wz-GaN with a cation-site Nd concentration of 16.7%, fully relaxed Ga40Nd8N48 supercell, one special quasi-random structure by DFT (PBEsol) (remark: not checked against measurements) -> electromechanical coupling coefficient k_t² 3.3 %
wurtzite Al0.75Sc0.25N alloyed with Ca and Ti at 8.33% and 8.33% of the cation sites, respectively, fully relaxed Al28Sc12Ti4Ca4N48 supercell, one special quasi-random structure by DFT (PBEsol) (remark: the same calculation in r2SCAN+rVV10 missed its lab check) -> electromechanical coupling coefficient k_t² 21.5 %
wurtzite Al0.75Sc0.25N with Y on 12.5% of the cation sites, stress-free, one quasi-random Al30Sc12Y6N48 cell by DFT-LDA (remark: the same calculation in r2SCAN+rVV10 missed its lab check) -> electromechanical coupling coefficient k_t² 24.6 %
Hf,C-codoped wurtzite Al0.75Sc0.25N with 4.17% of the cation sites occupied by Hf and 4.17% of the anion sites by C, fully relaxed Al34Sc12Hf2C2N46 supercell, one special quasi-random structure by DFT (PBEsol) (remark: the same calculation in r2SCAN+rVV10 missed its lab check) -> electromechanical coupling coefficient k_t² 21.8 %